DFT results

1. Fe5Co2 in C2/m: EAM (force field) shear modulus (Hill average) 73.84 GPa, Young's modulus (Hill average) 194.9 GPa, Poisson's ratio (Hill average) 0.320, longitudinal speed of sound in a polycrystal 5.837 km/s, transverse speed of sound in a polycrystal 3.003 km/s, elastic Debye temperature 443.5 K
2. HfSn4Se10 in P-3m1: SevenNet-l3i5+D3(BJ) (machine-learned potential) shear modulus (Hill average) 16.57 GPa, Young's modulus (Hill average) 42.43 GPa, elastic constant C11 87.80 GPa, elastic constant C12 33.74 GPa, elastic constant C13 16.09 GPa, elastic constant C33 30.23 GPa